Calculated properties

r2SCAN meta-GGA gives Na2TiGeO5 (space group P4/nmm) a heat of formation of -2.44 eV atom⁻¹.
DFT (PBE) predicts that a surface of HO–Si–NH–Si(O)–NH$_{2}$ dimers subjected to a strain of −1% has a combined strain and steric hindrance energy of 0.35 eV per dimer.
r2SCAN meta-GGA gives MgPt2Au (space group P4/nmm) a ρ of 15.97 g/cm³, an energy above the lowest-energy combination of other phases of 103 meV atom⁻¹, a cohesion energy of 4.57 eV atom⁻¹ and a total density of states (TDOS) at E$_{F}$ of 0.36 per eV per atom.
r2SCAN meta-GGA predicts that the (111) surface of AcPt2Pb2 (space group P21/m) has an E$_{surf}$ of 0.73 J/m^2.